[r²SCAN+rVV10] COS on clean monoclinic ZrO₂(1̄11), molecular adsorption, coverage 0.75 nm⁻²: shortest bond from adsorbate S to surface Zr = 2.73 Å, shortest bond from adsorbate C to surface Zr = 2.69 Å, shortest bond from adsorbate O to surface Zr = 2.23 Å, shortest bond from adsorbate C to surface O = 1.32 Å, largest change in S-C bond length on adsorption = 0.153 Å, largest change in C-O bond length on adsorption = 0.104 Å